[DFT-r2SCAN] CrSeBr (space group I4₁md, tetragonal): net magnetic moment μ = 1.00 μB per atom
[DFT-r2SCAN] ZrRh2 (space group Fd-3m): net magnetic moment μ = 0.00 μB per atom
[DFT-PBEsol] Rh₂Pt (space group Fddd, orthorhombic): net magnetic moment μ = 0.00 μB per atom
[HSE06+D3] PdCl₂ (space group C2/c, monoclinic): net magnetic moment μ = 0.00 μB per atom
[r²SCAN+D3] ScAl₂SbTe₆ (space group Pm, monoclinic): net magnetic moment μ = 0.00 μB per atom
[DFT-r2SCAN] Ba₄Bi₄O₁₁ (space group P1̄, triclinic): net magnetic moment μ = 0.00 μB per atom
[DFT-HSE06] Ba₂CaWO₆ (space group I4/m, tetragonal): net magnetic moment μ = 0.00 μB per atom
[DFT-PBE] MgTaB₄ (space group P6/mmm, hexagonal): net magnetic moment μ = 0.00 μB per atom